Computed values

crystal & system & method & nearest-neighbor O–P distance [angstrom] & nearest-neighbor O–Ga distance [angstrom] & O–Ga distance to the 2nd nearest Ga atom [angstrom] & O–P distance to the 2nd nearest P atom [angstrom] & interatomic distance r(O–P) to the 3rd closest P atom [angstrom] \\
\hline
GaP & O at an interstitial site, neutral charge state & PBEsol & 1.59 & 1.87 & 2.71 & 2.99 & 3.06 \\